Calculated properties

Calculations on CuAlSiTe4 in I-4, #82 (gap: HSE06, wavelength: 589, thickness: 500) with r2SCAN+rVV10 with independent particles and HSE06's gap, at long wavelengths yield an independent-particle refractive index in the long-wavelength limit of 3.03 and an IPA birefringence Δn(0) in the static limit of 0.146.
Calculations on CaZn2As2 in P-3m1 (gap: HSE06, wavelength: 589, thickness: 500) with r2SCAN+rVV10 with independent particles and HSE06's gap, at long wavelengths yield an independent-particle refractive index in the long-wavelength limit of 3.20 and an IPA birefringence Δn(0) in the static limit of 0.034.
Calculations on NaTeF5 in Cm (gap: HSE06, wavelength: 589, thickness: 500) with r2SCAN with independent particles and HSE06's gap, at long wavelengths yield an independent-particle refractive index in the long-wavelength limit of 1.52 and an IPA birefringence Δn(0) in the static limit of 0.098.